Simulation summary

orthorhombic K₃YB₂O₆ in Pnnm, no. 58, phosphorus replacing oxygen (P_O) (site 2 of 2), 1 in every 24 substituted | PBEsol | total magnetization of the cell: 1 μB | maximum site-projected spin moment: 0.277 μB
La2Rh2In in P4/mbm, (100) surface, 3.8 Å film | optB88-vdW | density of states within about 0.2 eV of the Fermi energy: 0.714 states/eV per atom
orthorhombic PtCu in Pmc2₁, no. 26 | optPBE-vdW | density of states within about 0.4 eV of the Fermi energy: 0.695 states/eV per atom
Y5Co2Si in Fmmm, Cu substituting for Co (site 1 of 2), 1 in 8 | r2SCAN | density of states within about 0.4 eV of the Fermi energy: 0.929 states/eV per atom
triclinic CsKCd₂SbAs in P1, no. 1 | MACE-MPA-0 (machine-learned potential) | E_form: -0.41 eV per atom
tetragonal Ti₂Nb₂CN₃ in P4/mmm, no. 123, (110)-oriented surface, 6.5 Å thick film | SOGGA (remark: doubtful: it includes the strain energy of another functional's geometry) | surface energy: 1.66 J/m²
tetragonal Hf₂Zn in I4/mmm, no. 139 | PET-OMat-S (machine-learned potential) | V/N: 19.7 Å³ per atom
monoclinic Ag₂AuGaF₆ in C2/m, no. 12, (010)-oriented surface, 4.3 Å thick film | HSE06+BSE | exciton binding energy (lowest direct state): 1.833 eV | optical gap (lowest bright exciton): 1.963 eV